crystal	system	theory	remark	log10 of the uptake rate on W(110) over that on SiO2 (250 °C)	log10 of the uptake rate on W(110) over that on SiO2 (400 °C)	log10 of the uptake rate on W(110) over that on SiO2 (550 °C)
bare W(110) surface relative to amorphous SiO2 with 4.1 OH nm⁻²	initial uptake of MoOCl4 after the inhibitor butanal (100 Pa; a layer with a one-molecule gap in each cell wherever it stays), precursor partial pressure 10 Pa	transition-state theory on r2SCAN+rVV10 (no better than guessing on published processes)	this method missed its lab check on sticking probabilities; first steps on ideal surfaces, not a film's selectivity; one patch of a glass that a learned potential made; the slab has a lower form; this approach missed its lab check on selectivity; uptake on W(110) may be too high	1.2	1.8	2.3